Simulation summary

MoCr$_5$Al$_2$ in P$\bar{4}$m2 / LAK (remark: doubtful: it includes the strain energy of another functional's geometry) / formation energy from the elements 0.30 eV atom⁻¹
ordered HgSn$_{0.5}$Ge$_{0.5}$AsP in C2, superlattice with a 1 + 1 repeat / SG4 / formation energy from the elements 0.05 eV atom⁻¹
RbAlP in C2/m / rSCAN (remark: doubtful: it includes the strain energy of another functional's geometry) / formation energy from the elements -0.58 eV atom⁻¹
AgC$_2$N$_3$ (silver(I) dicyanamide) in Cmcm / rev-vdW-DF2 (remark: doubtful: it relaxed to a cell whose proportions differ from the given one's by over 8%) / formation energy from the elements 0.37 eV atom⁻¹
BSe (boron monoselenide), two-dimensional crystal / LDA / formation energy from the elements -0.12 eV atom⁻¹
MnPdAl2 in P4/mmm / RPA@PBEsol (remark: doubtful: it includes the strain energy of another functional's geometry) / formation energy from the elements -0.57 eV atom⁻¹
TiAlB$_4$ in P6/mmm, superlattice with a 1 + 1 repeat / PET-MAD-S 1.6 (machine-learned potential) / formation energy from the elements -0.53 eV atom⁻¹
HfPtCo$_4$ in F$\bar{4}$3m / SevenNet-0 (machine-learned potential) / formation energy from the elements -0.40 eV atom⁻¹